First-principles data

At the HSE06+SOC level, an InAs<sub>0.5</sub>P<sub>0.125</sub>Sb<sub>0.375</sub>/In<sub>0.5625</sub>Al<sub>0.4375</sub>As<sub>0.1875</sub>Sb<sub>0.8125</sub> heterostructure, strained to InP<sub>0.375</sub>Sb<sub>0.625</sub> (001) (remark: a layer has next to no gap) shows an electron barrier from the first layer into the second of 0.792 eV, a hole barrier from the first layer into the second of 0.015 eV, a calculated first layer's gap of -0.005 eV and a calculated second layer's gap of 0.803 eV.

According to r²SCAN+rVV10, AuSn(10-10)/AlF<sub>3</sub>(11-20) (remark: this method failed a lab check: work of separation) has a work of separation of 0.17 J/m².

According to r²SCAN+rVV10, hexagonal YSi<sub>2</sub>(10-10)/InGaP<sub>2</sub>(001) [zincblende (100)] has a shortest distance across of 2.33 Å and an interface dipole of 0.59 eV.

At the DFT (r2SCAN) level, largely disordered Ba3Ni on amorphous HfO2 with 2 O/nm² between them (remark: a learned potential made the glass) shows a work function of the parted electrode of 2.502 eV and a unrelaxed work of separation of 2.659 J/m².

At the r²SCAN with HSE06 band edges level, the interface between Sc<sub>2</sub>Pt and Ge(111) (remark: this method failed its lab check) shows an electron barrier of 0.38 eV and a hole barrier of 0.27 eV.

At the r²SCAN+rVV10 with HSE06 band edges level, Si<sub>2</sub>CN<sub>4</sub>(100)/RuSi(100) shows a valence offset (film less substrate) of -2.27 eV and a conduction offset (film less substrate) of 2.80 eV.

At the r²SCAN+rVV10 level, zinc-blende BN(100)/HfO<sub>2</sub>(010) (Pbca) shows a work of separation of 4.90 J/m², a shortest distance across of 1.55 Å and an interface dipole of 4.66 eV.

At the r²SCAN+rVV10 with HSE06 band edges level, the Cr<sub>2</sub>AlC(0001)/BaBr<sub>2</sub>(001) interface (remark: this method failed a lab check: a barrier's change between two metals on one substrate) shows an electron barrier of 1.22 eV and a hole barrier of 3.97 eV.

According to r²SCAN+rVV10 with HSE06 band edges, Pm-3m VIr3(110) on Pnma GdScO3(100) (remark: this method failed a lab check: a barrier's change between two metals on one substrate; 4f levels left out) has an electron barrier of 2.86 eV and a hole barrier of 3.42 eV.

At the r²SCAN+rVV10 level, NaF(100)/PbS(100) shows a work of separation of 0.30 J/m², a shortest distance across of 3.02 Å and an interface dipole of -0.50 eV.

According to r²SCAN with HSE06 band edges, the interface between MoIr and AlN(000-1) (remark: this method failed its lab check) has an electron barrier of 2.47 eV and a hole barrier of 3.14 eV.

At the r²SCAN+rVV10 level, Cu<sub>3</sub>Au(111) deposited on LaAlO<sub>3</sub>(10−14) shows a spacing of 1.99 Å.

According to r²SCAN+rVV10 with HSE06 band edges, the Ni<sub>2</sub>B(110)/tetragonal GeO<sub>2</sub>(100) interface (remark: this method failed a lab check: a barrier's change between two metals on one substrate) has an electron barrier of 0.43 eV and a hole barrier of 3.32 eV.

At the dielectric-dependent PBE0 level, the Al<sub>0.8</sub>Si<sub>0.2</sub>O<sub>1.6</sub>/SiGe<sub>3</sub> interface (remark: a learned potential made the glass; this method failed its lab check) shows a calculated insulator gap of 7.533 eV.

At the r²SCAN+rVV10 level, RuAl<sub>2</sub>(001)/KO(111) shows a work of separation of 0.46 J/m², a shortest distance across of 3.20 Å and an interface dipole of 2.51 eV.

According to DFT (r2SCAN), a substitutional In impurity (Al or Ga site) at the AlAs/GaAs(001) interface (0.78×10¹⁴ per cm²) has a segregation energy (from the interior of GaAs) of -0.05 eV, a segregation energy (from the interior of AlAs) of 0.02 eV and a shift of the band offsets (AlAs less GaAs) of 0.01 eV.

As measured, the interface of Ge with CdSe has a valence band offset of 1.3 eV (Ge's edge is the higher, amorphous Ge on cleaved CdSe, staggered gaps, photoemission) and a conduction band offset of 0.23 eV (in size, amorphous Ge on cleaved CdSe, staggered gaps, photoemission). According to r²SCAN+rVV10 with HSE06 band edges, Ge(100)/cubic CdSe(100) has a valence offset (film less substrate) of 1.56 eV and a conduction offset (film less substrate) of 0.84 eV.

At the DFT (r2SCAN) level, the interface between Ta<sub>3</sub>Sn and AlN(0001) shows an interface energy of 2.19 J/m².

At the r²SCAN+rVV10 level, Re(0001) deposited on baddeleyite-structured ZrO<sub>2</sub>(111) (remark: this method failed a lab check: a work of adhesion's change between two substrates) shows a work of separation of 1.62 J/m², a work of adhesion (at most twice the metal's surface energy) of 1.62 J/m² and a contact angle of 120 degrees.

At the r²SCAN+rVV10 with HSE06 band edges level, the InSe/WSeS vdW heterojunction shows an electron barrier from the lower sheet into the upper of -0.056 eV.

According to r²SCAN+rVV10, Ni<sub>2</sub>Si(001)/BaZnF<sub>4</sub>(010) (remark: this method failed a lab check: work of separation) has a work of separation of 0.56 J/m².

At the r²SCAN+rVV10 with HSE06 band edges level, HgCdTe<sub>2</sub>(100) [zincblende (110)]/Zn<sub>3</sub>P<sub>2</sub>(100) shows a valence offset (film less substrate) of -0.33 eV and a conduction offset (film less substrate) of -1.07 eV.

According to HSE06+SOC, a Ge/AlAs<sub>1−x</sub>P<sub>x</sub> (x = 0.3125) heterostructure, strained to Ge (110) (remark: this method failed a lab check: barrier for electrons) has an electron barrier from the first layer into the second of -0.090 eV.

At the r²SCAN+rVV10 with HSE06 band edges level, the ZrW<sub>2</sub>(110)/rhombohedral LaAlO<sub>3</sub>(10-14) interface (remark: this method failed a lab check: a barrier's change between two metals on one substrate) shows an electron barrier of 1.14 eV and a hole barrier of 4.11 eV.

At the r²SCAN+rVV10 with HSE06 band edges level, the Fe<sub>3</sub>Si(110)/Co<sub>3</sub>O<sub>4</sub>(110) interface (remark: this method failed a lab check: a barrier's change between two metals on one substrate) shows an electron barrier of 1.36 eV and a hole barrier of 1.84 eV.

According to r²SCAN+rVV10 with HSE06 band edges, LaAsTe(001)/cubic ZnS(110) has a valence offset (film less substrate) of 1.98 eV and a conduction offset (film less substrate) of -0.97 eV.

According to r²SCAN+rVV10, I4/mcm Mo2B(101) on I4/mmm Ba4As2O(110) has a shortest distance across of 2.03 Å and an interface dipole of 2.72 eV.

According to r²SCAN+rVV10 with HSE06 band edges, the Cs(110)/Al<sub>4</sub>CO<sub>4</sub>(110) interface (remark: this method failed a lab check: a barrier's change between two metals on one substrate) has an electron barrier of 1.10 eV and a hole barrier of 4.11 eV.

At the r²SCAN+rVV10 level, Pd(111) on MgGa2O4(001) (spinel structure) (remark: this method failed a lab check: a work of adhesion's change between two substrates) shows a work of separation of 1.11 J/m², a work of adhesion (at most twice the metal's surface energy) of 1.11 J/m² and a contact angle of 114 degrees.

At the DFT (r2SCAN) level, the interface between CoZn<sub>13</sub> and BeTe(110) shows an interface energy of 0.47 J/m².

At the a dielectric-dependent hybrid+SOC level, KNbO3/SrZrO3 on SrZrO3(001) shows a hole barrier from the first layer into the second of 0.808 eV, a calculated first layer's gap of 2.672 eV and a calculated second layer's gap of 5.925 eV.

According to r²SCAN+rVV10, YCu<sub>5</sub>(10-10)/Sr<sub>4</sub>P<sub>2</sub>O(101) (remark: this method failed a lab check: work of separation) has a work of separation of 1.40 J/m².